isolated slab of 10 cation layers cleaved from bulk rutile SnO₂ (P42/mnm) along the (001) plane, surface loading of 1 HF for every 23 Å² of each face by r²SCAN+rVV10 (remark: not checked against measurements; sensitive to the arrangement of H) => mean bond length of F bound to 1 cation (at the face with the lower vacuum level) 1.91 Å, mean Bader charge of F bound to 1 cation (at the face with the lower vacuum level) -0.70 e, average bond length of 2-fold coordinated O at the surface with the lower vacuum level 1.97 angstrom, mean net Bader charge of O with 2 nearest-neighbor cations at the face with the lower E_vac -1.24 e, average cation–OH bond length for OH coordinated to 2 cations on the lower-vacuum-level face 2.11 angstrom, mean net charge per OH from Bader analysis (bound to 2 cations, lower-vacuum-level face) -0.63 e
a free-standing (110) film of 8 cation layers cut from monoclinic (P21/c) Hf0.5Zr0.5O2, Hf and Zr in alternate planes, with 1 HF taken up on each face per 38 Å² cell by r²SCAN+rVV10 (remark: not checked against measurements; sensitive to the arrangement of H) => mean bond length of F bound to 1 cation (at the face with the lower vacuum level) 1.93 Å, mean Bader charge of F bound to 1 cation (at the face with the lower vacuum level) -0.73 e, average bond length of 3-fold coordinated O at the surface with the lower vacuum level 2.09 angstrom, mean net Bader charge of O with 3 nearest-neighbor cations at the face with the lower E_vac -1.30 e, average cation–OH bond length for OH coordinated to 2 cations on the lower-vacuum-level face 2.17 angstrom, mean net charge per OH from Bader analysis (bound to 2 cations, lower-vacuum-level face) -0.69 e